Calculated properties

At the PBEsol+D3 level, In incorporated on the Cu sublattice (In(Cu)) (7-fold site) in Cu3Se2 (Cm, #8) (1 in every 18 substituted) (remark: doubtful: it includes the strain energy of another functional's geometry) shows a substitution energy of -0.2 eV.
According to rVV10, In incorporated on the Ge sublattice (In(Ge)) (next to 3 S) in SnGeSSe (Pm, #6) (1 in every 8 substituted) has a substitution energy of 0.1 eV.
According to PBE, Al substituting for Ga in GaBAs2 (R3m) (1 in 7) has a substitution energy of -0.2 eV.
At the PBE level, Cd incorporated on the Cu sublattice (Cd(Cu)) in InCuS2 (P63/mmc, #194) (1 in every 8 substituted) shows a substitution energy of 0.5 eV.
According to PET-MAD-S 1.6 (machine-learned potential), W substituting for Ta in alpha-Ta2C (P-3m1) (1 in 18) has a substitution energy of 1.0 eV.
At the PBE level, Se incorporated on the N sublattice (Se(N)) (next to 6 Nb) in Nb2TaN3 (P-6m2, #187) (1 in every 12 substituted) (remark: doubtful: it includes the strain energy of another functional's geometry) shows a substitution energy of 5.2 eV.
According to PBE+D3(BJ), Sn substituting for Ga (site 2 of 2) in InGa2Al3P6 (Cm) (1 in 6) (remark: doubtful: it includes the strain energy of another functional's geometry) has a substitution energy of 1.5 eV.
According to optB88-vdW, Pd incorporated on the In sublattice (Pd(In)) in GaInTe2 (R-3m, #166) (1 in every 7 substituted) (remark: doubtful: it includes the strain energy of another functional's geometry) has a substitution energy of 0.2 eV.
At the PBEsol level, Sn substituting for Ti in Sr2HfTiO6 (I4/m) (1 in 4) (remark: doubtful) shows a substitution energy of 4.6 eV.
At the r2SCAN level, Hf incorporated on the Zr sublattice (Hf(Zr)) in Zr3CN (R-3, #148) (1 in every 18 substituted) shows a substitution energy of 0.0 eV.
At the PET-OMat-S+D3(BJ) (machine-learned potential) level, Ga substituting for Sn in SnSi4C5 (R3m) (1 in 4) shows a substitution energy of -1.1 eV.
According to LDA, Cd incorporated on the Li sublattice (Cd(Li)) in LiF (I4/mmm, #139) (1-in-16 doping, with +0.5% equibiaxial strain parallel to (001)) (remark: doubtful: it includes the strain energy of another functional's geometry) has a substitution energy of 6.7 eV.
At the PBEsol level, Pt substituting for Ni in NiMg (Pm-3m) (1 in 16) shows a substitution energy of -1.5 eV.
At the PET-MAD-S 1.6 (machine-learned potential) level, Cl incorporated on the S sublattice (Cl(S)) (3-fold site) in Chevrel-phase SnMo6S8 (1 in every 16 substituted) shows a substitution energy of -0.4 eV.
According to PET-MAD-S 1.6 (machine-learned potential), F substituting for C in TaNb2CN2 (P3m1) (1 in 4) has a substitution energy of -1.5 eV.
According to PET-OMat-S (machine-learned potential), vanadium incorporated on the Si sublattice (site 1 of 2) in GeSi2N4 (Cc, #9) (1 in every 8 substituted) has a substitution energy of 1.5 eV.
At the PBE level, Pd substituting for Pt in PtAsCu6 (Fm-3m) (1 in 4) shows a substitution energy of 0.2 eV.
At the PBE+D3(BJ) level, Sc incorporated on the Nb sublattice (Sc(Nb)) in NbTaS2Se2 (P-6m2, #187) (1 in every 4 substituted) shows a substitution energy of -0.4 eV.
At the r2SCAN level, P incorporated on the C sublattice (P(C)) in InHf2C MAX phase (P63/mmc, #194) (1 in every 8 substituted) shows a substitution energy of 0.8 eV.
According to r2SCAN+D4, Sb incorporated on the S sublattice (Sb(S)) (site 1 of 5) in Zn6S5Se (Cm, #8) (1 in every 10 substituted) (remark: doubtful: it includes the strain energy of another functional's geometry) has a substitution energy of 3.5 eV.
At the r2SCAN level, In incorporated on the Zn sublattice (In(Zn)) (site 1 of 2) in Zn2CdTe3 (P63mc, #186) (1 in every 12 substituted) (remark: doubtful) shows a substitution energy of 1.0 eV.
At the PET-OMat-S (machine-learned potential) level, Sn incorporated on the Sb sublattice (Sn(Sb)) in GaInAsSb (P3m1, #156) (1 in every 9 substituted) shows a substitution energy of 0.6 eV.
According to PBEsol, As incorporated on the P sublattice (As(P)) (4-fold site) in Pd2BaP2 (Fmmm, #69) (1 in every 12 substituted) has a substitution energy of 0.1 eV.
At the PBE level, Fe incorporated on the In sublattice (Fe(In)) (next to 2 As, 1 P and 1 Sb) in In6SbAs2P3 (P31m, #157) (1 in every 18 substituted) shows a substitution energy of 1.3 eV.
At the PET-OMat-S (machine-learned potential) level, Pt incorporated on the Cu sublattice (Pt(Cu)) (next to 2 Al, 4 Co and 8 Cu) in AlCu2Co (P4mm, #99) (1 in every 16 substituted) shows a substitution energy of -0.5 eV.
According to PBEsol, In incorporated on the Ga sublattice (In(Ga)) (site 2 of 5) in AlGa5N6 (Cm, #8) (1 in every 20 substituted) (remark: doubtful: it includes the strain energy of another functional's geometry) has a substitution energy of 1.6 eV.
According to PBE, Bi incorporated on the Te sublattice (Bi(Te)) in Pb3SnTeSe3 (Cm, #8) (1 in every 4 substituted) (remark: doubtful) has a substitution energy of 1.1 eV.
At the PBEsol level, Pt incorporated on the Ag sublattice (Pt(Ag)) in Ta2AgSb3 (P-4m2, #115) (1 in every 4 substituted) shows a substitution energy of -1.1 eV.
At the PW91 level, Si incorporated on the P sublattice (Si(P)) (site 2 of 5) in Al4Ga4P5As3 (Cm, #8) (1 in every 10 substituted) (remark: doubtful: it includes the strain energy of another functional's geometry) shows a substitution energy of 2.0 eV.
At the r2SCAN level, Hf incorporated on the Zr sublattice (Hf(Zr)) in CrZr2B2 (P4/mbm, #127) (1 in every 12 substituted) (remark: not the ground state; doubtful: it includes the strain energy of another functional's geometry) shows a substitution energy of -0.1 eV.
At the r2SCAN level, Hg incorporated on the Ga sublattice (Hg(Ga)) (site 5 of 5) in AlGa5As6 (P3m1, #156) (1 in every 15 substituted) shows a substitution energy of 1.8 eV.
According to PET-OMat-S (machine-learned potential), Ge substituting for As in Al3P2As (P3m1) (1 in 4) has a substitution energy of 1.8 eV.